Relaxed structures from a DFT study of the reaction O-Sn(OMe)3* + NH3 → O-Sn(NH2)(OMe)2* + MeOH (co-reactant's ligand exchange; following O-H* + Sn(OMe)4 → O-Sn(OMe)3* + MeOH; the grafted Sn is bonded to one O and one OH of the surface) on α-cristobalite SiO2(101) with 4.9 single silanols per nm²

They can include metastable forms, forms that only their symmetry keeps from distorting, and reference structures, such as a clean host or a free molecule. Many lattices were held, and may come from another functional. Learned potentials proposed many of the starting structures, and made any amorphous part.

A slab (3 C, 24 H, 67 O, 32 Si and 1 Sn atoms), relaxed in r2SCAN+rVV10 with the first 40 atoms held:
127
Lattice="12.8567 0 0 -2.0524 12.6918 0 0 0 25" pbc="T T F"
H 7.08 2.814 6
H 3.353 5.987 6
H -0.375 9.16 6
H 8.755 12.333 6
H 1.73 0.184 6.474
H 10.859 3.357 6.474
H 7.132 6.53 6.474
H 3.405 9.703 6.474
O 5.86 1.102 7.332
O 2.133 4.275 7.332
O 11.262 7.448 7.332
O 7.535 10.621 7.332
Si 6.589 2.542 7.355
Si 2.862 5.715 7.355
Si -0.866 8.888 7.355
Si 8.264 12.061 7.355
Si 2.254 0.294 7.843
O 9.266 0.518 7.774
Si 11.383 3.467 7.843
O 5.539 3.691 7.774
Si 7.656 6.64 7.843
O 1.812 6.864 7.774
Si 3.929 9.813 7.843
O 10.942 10.037 7.774
O 0 2.816 7.898
O 9.129 5.989 7.898
O 5.402 9.162 7.898
O 1.675 12.335 7.898
Si 5.232 0.017 8.345
O 2.383 1.84 8.29
Si 1.505 3.19 8.345
O 11.512 5.013 8.29
Si 10.634 6.363 8.345
O 7.785 8.186 8.29
Si 6.907 9.536 8.345
O 4.058 11.358 8.29
O 7.806 2.577 8.414
O 4.078 5.75 8.414
O 0.351 8.923 8.414
O 9.48 12.096 8.414
Si 9.108 1.72 8.853
O 10.408 2.677 8.867
Si 5.379 4.892 8.853
O 6.68 5.85 8.866
Si 1.651 8.064 8.852
O 2.954 9.021 8.866
Si 10.781 11.238 8.853
O -0.774 12.194 8.866
O 5.219 0.677 9.818
O 1.524 3.844 9.816
O 10.658 7.007 9.823
O 6.914 10.181 9.827
O 1.457 7.477 10.344
O 10.584 10.656 10.347
O 8.939 1.141 10.357
O 5.2 4.309 10.35
O 0.081 2.179 11.243
O 9.182 5.363 11.24
Si 4.553 0.453 11.27
Si 0.851 3.606 11.256
Si 9.979 6.774 11.262
O 5.463 8.532 11.263
Si 6.259 9.939 11.278
O 1.75 11.712 11.267
O 3.546 1.657 11.638
O -0.181 4.809 11.576
O 8.969 7.99 11.587
O 5.242 11.149 11.633
Si 9.425 1.373 11.887
Si 5.669 4.534 11.886
Si 1.934 7.696 11.878
Si 11.086 10.865 11.875
O 3.403 7.072 12.124
O -0.303 10.241 12.098
O 10.89 0.767 12.17
O 9.525 2.941 12.249
O 7.138 3.919 12.157
O 5.797 6.104 12.237
O 2.069 9.261 12.239
O -1.65 12.434 12.24
O 5.765 0.505 12.35
Si 12.449 1.129 12.386
O 2.008 3.658 12.379
Si 8.684 4.314 12.379
O 11.133 6.789 12.398
Si 4.943 7.467 12.38
O 7.426 9.972 12.398
Si 1.24 10.644 12.39
Si -0.397 5.924 12.735
Si 8.751 9.106 12.745
Si 5.016 12.329 12.708
O 8.361 0.591 12.836
Si 3.319 2.796 12.784
O 4.616 3.768 12.842
O 0.876 6.918 12.828
O 10.027 10.096 12.834
O -0.142 1.794 13.849
O 8.925 4.984 13.846
O 1.469 11.286 13.835
O 5.137 8.117 13.858
H 0.78 1.776 14.156
O 2.944 2.161 14.217
H 9.84 4.955 14.163
O -0.746 5.194 14.15
H 6.041 8.133 14.202
O 8.402 8.382 14.161
O 4.614 11.684 14.173
H -0.321 4.347 14.332
H 8.795 7.517 14.329
H 4.983 10.849 14.512
H 6.357 1.847 14.586
H 3.632 1.655 14.731
Sn 2.569 11.556 15.437
O 4.793 0.835 15.532
C 6.009 1.582 15.591
H -0.512 11.875 15.72
O 3.873 10.215 16.045
H 6.802 1.033 16.106
H 5.803 2.503 16.142
H 3.192 8.253 16.121
C -0.015 12.042 16.685
H 2.217 0.427 16.804
C 3.435 9.078 16.797
O 1.185 11.289 16.806
H 4.265 8.776 17.441
H 2.568 9.309 17.42
H -0.693 11.716 17.479

A slab (2 C, 23 H, 1 N, 66 O, 32 Si and 1 Sn atoms), relaxed in r2SCAN+rVV10 with the first 40 atoms held:
125
Lattice="12.8567 0 0 -2.0524 12.6918 0 0 0 25" pbc="T T F"
H 7.08 2.814 6
H 3.353 5.987 6
H -0.375 9.16 6
H 8.755 12.333 6
H 1.73 0.184 6.474
H 10.859 3.357 6.474
H 7.132 6.53 6.474
H 3.405 9.703 6.474
O 5.86 1.102 7.332
O 2.133 4.275 7.332
O 11.262 7.448 7.332
O 7.535 10.621 7.332
Si 6.589 2.542 7.355
Si 2.862 5.715 7.355
Si -0.866 8.888 7.355
Si 8.264 12.061 7.355
Si 2.254 0.294 7.843
O 9.266 0.518 7.774
Si 11.383 3.467 7.843
O 5.539 3.691 7.774
Si 7.656 6.64 7.843
O 1.812 6.864 7.774
Si 3.929 9.813 7.843
O 10.942 10.037 7.774
O 0 2.816 7.898
O 9.129 5.989 7.898
O 5.402 9.162 7.898
O 1.675 12.335 7.898
Si 5.232 0.017 8.345
O 2.383 1.84 8.29
Si 1.505 3.19 8.345
O 11.512 5.013 8.29
Si 10.634 6.363 8.345
O 7.785 8.186 8.29
Si 6.907 9.536 8.345
O 4.058 11.358 8.29
O 7.806 2.577 8.414
O 4.078 5.75 8.414
O 0.351 8.923 8.414
O 9.48 12.096 8.414
Si 1.648 8.065 8.849
Si 10.779 11.238 8.848
Si 9.108 1.72 8.851
O 10.408 2.676 8.866
Si 5.377 4.893 8.855
O 6.681 5.848 8.865
O 2.954 9.017 8.868
O -0.773 12.192 8.866
O 5.254 0.664 9.827
O 1.547 3.831 9.823
O 10.644 7.001 9.828
O 6.933 10.156 9.836
O 1.421 7.477 10.335
O 10.563 10.655 10.335
O 8.942 1.133 10.351
O 5.181 4.326 10.354
O 0.109 2.141 11.219
O 1.802 11.642 11.207
Si 4.59 0.39 11.27
Si 0.888 3.562 11.265
O 9.228 5.332 11.271
Si 10.006 6.753 11.288
O 5.507 8.472 11.272
Si 6.307 9.877 11.293
O -0.138 4.761 11.605
O 5.277 11.082 11.647
O 3.575 1.577 11.659
O 8.991 7.954 11.655
Si -1.747 10.847 11.846
Si 9.45 1.35 11.876
Si 5.679 4.509 11.886
Si 1.944 7.653 11.855
O 3.412 7.009 12.018
O -0.281 10.192 11.994
O 10.916 0.731 12.134
O 7.152 3.877 12.085
O -1.601 12.411 12.225
O 9.543 2.91 12.262
O 5.799 6.065 12.305
O 2.098 9.213 12.255
Si 1.249 10.592 12.324
O 5.778 0.404 12.386
Si 12.473 1.093 12.361
O 2.04 3.571 12.397
Si 8.685 4.277 12.381
O 11.189 6.76 12.39
Si 4.931 7.426 12.381
O 7.464 9.918 12.418
Si 5.066 12.271 12.707
O 8.394 0.553 12.824
Si 3.361 2.723 12.798
O 4.648 3.706 12.837
Si -0.36 5.884 12.753
O 0.917 6.878 12.838
Si 8.814 9.093 12.802
O 10.076 10.1 12.835
O -0.139 1.765 13.827
O 1.417 11.28 13.76
O 8.813 4.914 13.868
O 5.126 8.056 13.857
H 0.774 1.727 14.154
O 3.026 2.085 14.242
H 9.704 5.091 14.197
O -0.688 5.169 14.177
O 4.73 11.615 14.197
H -0.367 4.267 14.3
O 8.695 8.467 14.287
H 4.476 8.652 14.287
H 7.999 7.819 14.436
H 5.275 10.869 14.484
H 3.715 1.558 14.727
Sn 2.543 11.294 15.356
H 5.862 0.876 15.475
O 3.589 9.603 15.476
N 4.912 0.589 15.689
H 2.08 8.153 15.659
H -0.609 11.05 15.839
H 3.708 7.706 16.227
C 2.971 8.511 16.186
H -0.017 12.577 16.53
H 4.744 0.797 16.67
C -0.048 11.487 16.674
O 1.25 10.915 16.797
H 2.688 8.802 17.198
H -0.59 11.282 17.602

A slab (2 C, 23 H, 1 N, 66 O, 32 Si and 1 Sn atoms), relaxed in r2SCAN+rVV10 with the first 40 atoms held:
125
Lattice="12.8567 0 0 -2.0524 12.6918 0 0 0 25" pbc="T T F"
H 7.08 2.814 6
H 3.353 5.987 6
H -0.375 9.16 6
H 8.755 12.333 6
H 1.73 0.184 6.474
H 10.859 3.357 6.474
H 7.132 6.53 6.474
H 3.405 9.703 6.474
O 5.86 1.102 7.332
O 2.133 4.275 7.332
O 11.262 7.448 7.332
O 7.535 10.621 7.332
Si 6.589 2.542 7.355
Si 2.862 5.715 7.355
Si -0.866 8.888 7.355
Si 8.264 12.061 7.355
Si 2.254 0.294 7.843
O 9.266 0.518 7.774
Si 11.383 3.467 7.843
O 5.539 3.691 7.774
Si 7.656 6.64 7.843
O 1.812 6.864 7.774
Si 3.929 9.813 7.843
O 10.942 10.037 7.774
O 0 2.816 7.898
O 9.129 5.989 7.898
O 5.402 9.162 7.898
O 1.675 12.335 7.898
Si 5.232 0.017 8.345
O 2.383 1.84 8.29
Si 1.505 3.19 8.345
O 11.512 5.013 8.29
Si 10.634 6.363 8.345
O 7.785 8.186 8.29
Si 6.907 9.536 8.345
O 4.058 11.358 8.29
O 7.806 2.577 8.414
O 4.078 5.75 8.414
O 0.351 8.923 8.414
O 9.48 12.096 8.414
Si 1.648 8.064 8.849
Si 10.78 11.239 8.848
Si 9.108 1.72 8.851
O 10.408 2.677 8.866
Si 5.377 4.893 8.854
O 6.681 5.848 8.865
O 2.954 9.018 8.868
O -0.773 12.193 8.866
O 5.251 0.661 9.828
O 1.546 3.834 9.821
O 10.644 7.002 9.828
O 6.933 10.156 9.836
O 1.421 7.479 10.337
O 10.57 10.657 10.338
O 8.943 1.132 10.351
O 5.181 4.323 10.353
O 0.107 2.147 11.219
O 1.801 11.647 11.226
Si 4.589 0.396 11.274
Si 0.885 3.568 11.263
O 9.221 5.342 11.273
Si 10.004 6.761 11.288
O 5.5 8.482 11.28
Si 6.304 9.884 11.292
O -0.141 4.767 11.602
O 8.993 7.967 11.649
O 5.278 11.096 11.64
O 3.575 1.585 11.658
Si 9.452 1.356 11.874
Si 5.68 4.511 11.884
Si 1.943 7.654 11.857
Si -1.745 10.854 11.85
O 3.411 7.008 12.02
O -0.28 10.198 12.011
O 10.916 0.736 12.136
O 7.151 3.877 12.084
O -1.599 12.419 12.228
O 9.545 2.917 12.252
O 5.802 6.068 12.296
O 2.099 9.214 12.258
Si 1.252 10.593 12.34
O 5.779 0.417 12.387
Si 12.473 1.1 12.362
O 2.038 3.579 12.395
Si 8.683 4.282 12.38
O 11.186 6.765 12.391
Si 4.931 7.426 12.383
O 7.46 9.925 12.419
Si 5.067 12.281 12.703
O 8.394 0.563 12.825
Si 3.359 2.732 12.797
O 4.647 3.713 12.838
Si -0.363 5.888 12.752
O 0.915 6.881 12.839
Si 8.813 9.102 12.8
O 10.073 10.111 12.836
O -0.14 1.774 13.827
O 1.426 11.267 13.782
O 8.809 4.909 13.87
O 5.127 8.042 13.864
H 0.773 1.737 14.154
O 3.022 2.092 14.24
H 9.698 5.103 14.195
O -0.689 5.168 14.174
O 4.73 11.619 14.19
H -0.38 4.261 14.289
O 8.693 8.47 14.282
H 4.481 8.642 14.293
H 7.976 7.847 14.436
H 5.267 10.868 14.48
H 3.712 1.567 14.725
H 5.864 0.898 15.437
Sn 2.57 11.304 15.364
O 3.636 9.627 15.499
N 4.921 0.608 15.677
H -0.57 11.153 15.946
H 2.119 8.261 16.004
H 3.803 7.738 16.259
C 3.111 8.579 16.338
H 4.782 0.822 16.662
H 0.09 12.614 16.718
O 1.314 10.903 16.831
C 0.031 11.518 16.789
H 3.044 8.902 17.379
H -0.486 11.269 17.72

A slab (2 C, 23 H, 1 N, 66 O, 32 Si and 1 Sn atoms), relaxed in r2SCAN+rVV10 with the first 40 atoms held:
125
Lattice="12.8567 0 0 -2.0524 12.6918 0 0 0 25" pbc="T T F"
H 7.08 2.814 6
H 3.353 5.987 6
H -0.375 9.16 6
H 8.755 12.333 6
H 1.73 0.184 6.474
H 10.859 3.357 6.474
H 7.132 6.53 6.474
H 3.405 9.703 6.474
O 5.86 1.102 7.332
O 2.133 4.275 7.332
O 11.262 7.448 7.332
O 7.535 10.621 7.332
Si 6.589 2.542 7.355
Si 2.862 5.715 7.355
Si -0.866 8.888 7.355
Si 8.264 12.061 7.355
Si 2.254 0.294 7.843
O 9.266 0.518 7.774
Si 11.383 3.467 7.843
O 5.539 3.691 7.774
Si 7.656 6.64 7.843
O 1.812 6.864 7.774
Si 3.929 9.813 7.843
O 10.942 10.037 7.774
O 0 2.816 7.898
O 9.129 5.989 7.898
O 5.402 9.162 7.898
O 1.675 12.335 7.898
Si 5.232 0.017 8.345
O 2.383 1.84 8.29
Si 1.505 3.19 8.345
O 11.512 5.013 8.29
Si 10.634 6.363 8.345
O 7.785 8.186 8.29
Si 6.907 9.536 8.345
O 4.058 11.358 8.29
O 7.806 2.577 8.414
O 4.078 5.75 8.414
O 0.351 8.923 8.414
O 9.48 12.096 8.414
Si 1.648 8.064 8.849
Si 10.78 11.238 8.849
Si 9.109 1.72 8.851
O 10.409 2.677 8.866
Si 5.377 4.893 8.855
O 6.681 5.848 8.866
O 2.954 9.018 8.868
O -0.773 12.193 8.866
O 5.25 0.665 9.826
O 1.545 3.833 9.822
O 10.643 7.003 9.828
O 6.932 10.155 9.837
O 1.421 7.479 10.336
O 10.571 10.656 10.338
O 8.944 1.133 10.351
O 5.183 4.325 10.354
O 0.106 2.148 11.221
O 1.802 11.65 11.223
Si 4.587 0.4 11.272
Si 0.884 3.569 11.264
O 9.218 5.343 11.273
Si 10.002 6.762 11.287
O 5.498 8.487 11.287
Si 6.303 9.887 11.294
O -0.144 4.767 11.602
O 8.991 7.968 11.648
O 5.279 11.1 11.639
O 3.572 1.588 11.656
Si 9.452 1.358 11.875
Si 5.679 4.513 11.886
Si 1.942 7.655 11.856
Si -1.744 10.853 11.851
O 3.41 7.008 12.023
O -0.279 10.2 12.012
O 10.915 0.737 12.138
O 7.15 3.879 12.088
O -1.601 12.417 12.227
O 9.545 2.919 12.252
O 5.801 6.071 12.297
O 2.1 9.215 12.254
Si 1.255 10.595 12.338
O 5.779 0.423 12.383
Si 12.473 1.1 12.363
O 2.035 3.58 12.397
Si 8.683 4.283 12.381
O 11.184 6.767 12.39
Si 4.928 7.427 12.386
O 7.462 9.93 12.419
Si 5.065 12.287 12.7
O 8.393 0.567 12.826
Si 3.357 2.734 12.797
O 4.645 3.716 12.838
Si -0.365 5.89 12.752
O 0.913 6.882 12.837
Si 8.811 9.102 12.799
O 10.074 10.108 12.837
O -0.138 1.771 13.829
O 1.433 11.272 13.778
O 8.812 4.911 13.871
O 5.123 8.036 13.871
H 0.776 1.737 14.154
O 3.023 2.093 14.24
H 9.702 5.102 14.195
O -0.693 5.17 14.173
O 4.723 11.627 14.187
H -0.378 4.266 14.292
O 8.684 8.469 14.28
H 4.488 8.645 14.303
H 7.969 7.841 14.428
H 5.251 10.872 14.481
H 3.72 1.577 14.726
H 5.874 0.92 15.427
Sn 2.574 11.325 15.362
O 3.647 9.655 15.514
N 4.932 0.629 15.67
H 3.087 7.694 15.859
H -0.59 11.15 15.896
C 3.22 8.621 16.423
H 0.075 12.681 16.508
H 4.79 0.845 16.653
C 0.006 11.6 16.699
O 1.285 10.985 16.819
H 2.28 8.878 16.915
H 3.996 8.472 17.178
H -0.52 11.459 17.647

A slab (2 C, 23 H, 1 N, 66 O, 32 Si and 1 Sn atoms), relaxed in r2SCAN+rVV10 with the first 40 atoms held:
125
Lattice="12.8567 0 0 -2.0524 12.6918 0 0 0 25" pbc="T T F"
H 7.08 2.814 6
H 3.353 5.987 6
H -0.375 9.16 6
H 8.755 12.333 6
H 1.73 0.184 6.474
H 10.859 3.357 6.474
H 7.132 6.53 6.474
H 3.405 9.703 6.474
O 5.86 1.102 7.332
O 2.133 4.275 7.332
O 11.262 7.448 7.332
O 7.535 10.621 7.332
Si 6.589 2.542 7.355
Si 2.862 5.715 7.355
Si -0.866 8.888 7.355
Si 8.264 12.061 7.355
Si 2.254 0.294 7.843
O 9.266 0.518 7.774
Si 11.383 3.467 7.843
O 5.539 3.691 7.774
Si 7.656 6.64 7.843
O 1.812 6.864 7.774
Si 3.929 9.813 7.843
O 10.942 10.037 7.774
O 0 2.816 7.898
O 9.129 5.989 7.898
O 5.402 9.162 7.898
O 1.675 12.335 7.898
Si 5.232 0.017 8.345
O 2.383 1.84 8.29
Si 1.505 3.19 8.345
O 11.512 5.013 8.29
Si 10.634 6.363 8.345
O 7.785 8.186 8.29
Si 6.907 9.536 8.345
O 4.058 11.358 8.29
O 7.806 2.577 8.414
O 4.078 5.75 8.414
O 0.351 8.923 8.414
O 9.48 12.096 8.414
Si 1.648 8.064 8.849
Si 10.78 11.238 8.848
Si 9.108 1.72 8.851
O 10.408 2.677 8.866
Si 5.378 4.893 8.854
O 6.681 5.848 8.866
O 2.954 9.018 8.868
O -0.773 12.192 8.867
O 5.254 0.665 9.825
O 1.549 3.83 9.824
O 10.647 7.003 9.828
O 6.928 10.159 9.836
O 1.423 7.475 10.335
O 10.567 10.657 10.337
O 8.942 1.131 10.351
O 5.183 4.319 10.35
O 0.117 2.139 11.223
O 1.814 11.643 11.219
Si 4.596 0.394 11.271
Si 0.896 3.56 11.269
O 9.238 5.334 11.275
Si 10.015 6.755 11.29
O 5.511 8.478 11.281
Si 6.309 9.883 11.297
O -0.131 4.758 11.612
O 3.576 1.578 11.657
O 9 7.955 11.659
O 5.28 11.086 11.666
Si -1.738 10.846 11.847
Si 9.457 1.349 11.873
Si 5.69 4.502 11.878
Si 1.954 7.648 11.852
O 3.423 7.002 12.011
O -0.272 10.19 11.992
O 10.922 0.725 12.126
O 7.162 3.869 12.071
O -1.593 12.409 12.232
O 9.557 2.909 12.255
O 5.814 6.06 12.291
O 2.109 9.208 12.252
Si 1.259 10.586 12.326
O 5.787 0.422 12.38
Si 12.477 1.09 12.361
O 2.048 3.57 12.401
Si 8.693 4.273 12.378
O 11.202 6.764 12.388
Si 4.943 7.416 12.378
O 7.474 9.923 12.415
Si 5.068 12.285 12.715
O 8.402 0.56 12.828
Si 3.372 2.724 12.799
O 4.66 3.706 12.835
Si -0.35 5.886 12.755
O 0.93 6.877 12.84
Si 8.821 9.096 12.803
O 10.088 10.097 12.838
O -0.147 1.763 13.829
O 1.419 11.257 13.771
O 8.809 4.9 13.869
O 5.137 8.022 13.864
H 0.76 1.717 14.169
O 3.046 2.086 14.244
H 9.696 5.095 14.198
O -0.678 5.177 14.183
O 4.719 11.65 14.21
H -0.371 4.27 14.302
O 8.694 8.473 14.289
H 4.501 8.645 14.277
H 7.967 7.86 14.443
H 5.236 10.889 14.506
H 3.735 1.566 14.732
Sn 2.538 11.297 15.368
O 3.637 9.626 15.455
H 5.875 0.85 15.649
H 2.426 7.945 15.746
H -0.439 10.464 15.656
N 4.905 0.572 15.755
C 3.16 8.554 16.286
H 4.02 7.929 16.538
H 0.318 9.118 16.536
C 0.078 10.188 16.582
H 4.62 0.771 16.711
O 1.235 10.985 16.812
H 2.705 8.931 17.206
H -0.607 10.348 17.42

A slab (2 C, 23 H, 1 N, 66 O, 32 Si and 1 Sn atoms), relaxed in r2SCAN+rVV10 with the first 40 atoms held:
125
Lattice="12.8567 0 0 -2.0524 12.6918 0 0 0 25" pbc="T T F"
H 7.08 2.814 6
H 3.353 5.987 6
H -0.375 9.16 6
H 8.755 12.333 6
H 1.73 0.184 6.474
H 10.859 3.357 6.474
H 7.132 6.53 6.474
H 3.405 9.703 6.474
O 5.86 1.102 7.332
O 2.133 4.275 7.332
O 11.262 7.448 7.332
O 7.535 10.621 7.332
Si 6.589 2.542 7.355
Si 2.862 5.715 7.355
Si -0.866 8.888 7.355
Si 8.264 12.061 7.355
Si 2.254 0.294 7.843
O 9.266 0.518 7.774
Si 11.383 3.467 7.843
O 5.539 3.691 7.774
Si 7.656 6.64 7.843
O 1.812 6.864 7.774
Si 3.929 9.813 7.843
O 10.942 10.037 7.774
O 0 2.816 7.898
O 9.129 5.989 7.898
O 5.402 9.162 7.898
O 1.675 12.335 7.898
Si 5.232 0.017 8.345
O 2.383 1.84 8.29
Si 1.505 3.19 8.345
O 11.512 5.013 8.29
Si 10.634 6.363 8.345
O 7.785 8.186 8.29
Si 6.907 9.536 8.345
O 4.058 11.358 8.29
O 7.806 2.577 8.414
O 4.078 5.75 8.414
O 0.351 8.923 8.414
O 9.48 12.096 8.414
Si 9.111 1.722 8.849
Si 10.773 11.238 8.845
O 10.409 2.681 8.863
Si 5.379 4.891 8.852
O 6.679 5.849 8.866
Si 1.65 8.066 8.854
O 2.955 9.019 8.869
O -0.772 12.185 8.869
O 5.261 0.616 9.848
O 1.541 3.831 9.824
O 10.686 7.018 9.815
O 6.901 10.156 9.839
O 8.961 1.15 10.347
O 5.192 4.3 10.345
O 10.493 10.663 10.326
O 1.446 7.495 10.355
O 0.169 2.086 11.223
O 9.212 5.328 11.171
Si 10.004 6.738 11.241
Si 4.637 0.352 11.315
Si 0.897 3.532 11.267
O 5.473 8.522 11.32
Si 6.275 9.935 11.312
O 1.791 11.628 11.284
O -0.163 4.698 11.623
O 8.979 7.931 11.586
O 3.609 1.557 11.66
O 5.293 11.152 11.697
Si 11.055 10.809 11.832
Si 9.455 1.382 11.873
Si 5.694 4.502 11.873
Si 1.923 7.646 11.894
O -0.334 10.139 11.888
O 10.92 0.751 12.131
O 7.173 3.9 12.1
O 3.4 7.035 12.104
O 9.593 2.954 12.233
O 5.798 6.07 12.244
Si 8.715 4.302 12.33
Si 1.157 10.575 12.338
O -1.636 12.355 12.271
Si 12.479 1.068 12.371
O 2.064 3.573 12.386
O 11.158 6.724 12.375
Si 4.937 7.428 12.388
O 2.016 9.195 12.361
O 7.466 9.915 12.407
O 5.778 0.368 12.457
Si -0.394 5.842 12.747
O 8.384 0.661 12.818
Si 3.385 2.717 12.767
O 4.662 3.707 12.835
O 0.888 6.824 12.83
Si 8.773 9.036 12.753
O 10.055 10.023 12.833
Si 5.111 12.293 12.853
O -0.122 1.756 13.829
O 8.927 5.032 13.778
O 1.171 11.234 13.808
O 5.063 8.016 13.905
H 0.801 1.758 14.128
H 9.826 4.974 14.135
H -0.795 8.739 14.118
O 3.006 2.074 14.217
O -0.769 5.144 14.172
H 8.672 7.337 14.2
H 5.953 8.257 14.198
O 8.491 8.287 14.171
H -0.404 4.266 14.339
O 5.102 11.729 14.343
H 3.557 1.365 14.567
H 4.463 11.083 14.741
C -0.894 8.746 15.208
H 3.736 9.069 15.189
H 11.539 7.787 15.521
H 11.266 9.544 15.49
N 3.505 9.956 15.64
Sn 1.543 10.404 15.554
O 0.37 8.872 15.862
H -0.611 12.505 15.893
H 3.85 9.924 16.595
O 1.229 11.925 16.741
C -0.116 12.393 16.867
H 1.975 0.684 17.344
H -0.718 11.724 17.493
